Calculated properties

wurtzite GaN doped with 33.3% Y on the cation sites, stress-free, one quasi-random Ga32Y16N48 cell, single domain / r2SCAN (remark: the same calculation in r2SCAN+rVV10 missed its lab check) / d33 16.0 pm/V / d31 -7.0 pm/V / d15 -5.6 pm/V / clamped-film piezoelectric coefficient d33,f along c 8.46 pm/V
Lu,Ta-codoped polar orthorhombic ZrO₂ (Pca2₁) with 12.5% Lu and 12.5% Ta on the cation sites, stress-free, one quasi-random Zr24Lu4Ta4O64 cell, single domain, axis 1 the long one and 3 along the polarization as counted from fluorite / LDA (remark: not checked against measurements) / d33 -3.4 pm/V / d31 -1.4 pm/V / d32 -2.3 pm/V / d15 -2.1 pm/V / d24 9.2 pm/V / clamped-film piezoelectric coefficient d33,f along c -4.76 pm/V
polar o-HfO₂ with 12.5% of the cations replaced by Al and 3.12% of the O sites left vacant as compensation, stress-free, one quasi-random Hf28Al4O62 cell, single domain, axis 1 the long one and 3 along the polarization as counted from fluorite / LDA (remark: not checked against measurements; a more distorted form of the stress-free polar phase is lower; uncertain, as one strain is very soft) / d33 -4.5 pm/V / d31 -3.7 pm/V / d32 -1.6 pm/V / d15 -1.5 pm/V / d24 6.6 pm/V
polar o-Hf₀.₅Zr₀.₅O₂ with 12.5% of the cations replaced by Bi and 3.12% of the O sites left vacant as compensation, stress-free, one quasi-random Hf14Zr14Bi4O62 cell, single domain, axis 1 the long one and 3 along the polarization as counted from fluorite / LDA (remark: not checked against measurements) / d33 -3.5 pm/V / d31 -1.4 pm/V / d32 -3.5 pm/V / d15 -4.4 pm/V / d24 9.3 pm/V / clamped-film piezoelectric coefficient d33,f along c -5.29 pm/V
wurtzite ZnO doped with 4.17% Be on the cation sites, stress-free, one quasi-random Zn46Be2O48 cell, single domain / r2SCAN (remark: the same calculation in r2SCAN+rVV10 missed its lab check) / d33 10.8 pm/V / d31 -5.4 pm/V / d15 -12.2 pm/V / clamped-film piezoelectric coefficient d33,f along c 5.43 pm/V
polar orthorhombic (Pca21) ZrO2 with S on 3.12% of the anion sites, stress-free, Zr32O62S2 cell, single domain, axis 1 the long one and 3 along the polarization as counted from fluorite / r2SCAN (remark: not checked against measurements) / d33 -2.5 pm/V / d31 -2.8 pm/V / d32 -3.6 pm/V / d15 -3.3 pm/V / d24 10.0 pm/V / clamped-film piezoelectric coefficient d33,f along c -4.62 pm/V
wurtzite AlN co-doped with Mg (8.33% of cation sites) and Ta (4.17% of cation sites), stress-free, one quasi-random Al42Mg4Ta2N48 cell, single domain / HSE06 (remark: the same calculation in r2SCAN+rVV10 missed its lab check) / d33 7.3 pm/V / d31 -2.8 pm/V / d15 -2.6 pm/V / clamped-film piezoelectric coefficient d33,f along c 5.35 pm/V
HfO₂:(Sc,F) in the polar Pca2₁ phase, 12.5% cation-site Sc and 6.25% anion-site F, stress-free, one quasi-random Hf28Sc4O60F4 cell, single domain, axis 1 the long one and 3 along the polarization as counted from fluorite / PBEsol (remark: not checked against measurements) / d33 -1.5 pm/V / d31 -2.7 pm/V / d32 -2.0 pm/V / d15 -3.1 pm/V / d24 6.4 pm/V / clamped-film piezoelectric coefficient d33,f along c -2.98 pm/V
Y,Ta-codoped polar orthorhombic Hf₀.₅Zr₀.₅O₂ (Pca2₁) with 6.25% Y and 6.25% Ta on the cation sites, stress-free, one quasi-random Hf14Zr14Y2Ta2O64 cell, single domain, axis 1 the long one and 3 along the polarization as counted from fluorite / r2SCAN (remark: not checked against measurements) / d33 -1.8 pm/V / d31 -4.3 pm/V / d32 -2.1 pm/V / d15 -3.6 pm/V / d24 7.9 pm/V / clamped-film piezoelectric coefficient d33,f along c -3.71 pm/V
polar o-ZrO₂ with 12.5% of the cations replaced by Er and 3.12% of the O sites left vacant as compensation, stress-free, one quasi-random Zr28Er4O62 cell, single domain, axis 1 the long one and 3 along the polarization as counted from fluorite / r²SCAN+rVV10 (remark: not checked against measurements; a more distorted form of the stress-free polar phase is lower) / d33 -2.0 pm/V / d31 1.0 pm/V / d32 -3.3 pm/V / d15 0.4 pm/V / d24 10.8 pm/V / clamped-film piezoelectric coefficient d33,f along c -2.81 pm/V
polar o-ZrO₂ with 12.5% of the cations replaced by Gd and 3.12% of the O sites left vacant as compensation, stress-free, one quasi-random Zr28Gd4O62 cell, single domain, axis 1 the long one and 3 along the polarization as counted from fluorite / PBEsol (remark: not checked against measurements; a more distorted form of the stress-free polar phase is lower) / d33 -2.4 pm/V / d31 1.6 pm/V / d32 -2.8 pm/V / d15 0.5 pm/V / d24 13.3 pm/V / clamped-film piezoelectric coefficient d33,f along c -2.86 pm/V
polar o-ZrO₂ with 6.25% of the cations replaced by B and 1.56% of the O sites left vacant as compensation, stress-free, one quasi-random Zr30B2O63 cell, single domain, axis 1 the long one and 3 along the polarization as counted from fluorite / PBEsol (remark: not checked against measurements) / d33 -0.1 pm/V / d31 -1.4 pm/V / d32 -3.2 pm/V / d15 -2.1 pm/V / d24 10.2 pm/V / clamped-film piezoelectric coefficient d33,f along c -1.82 pm/V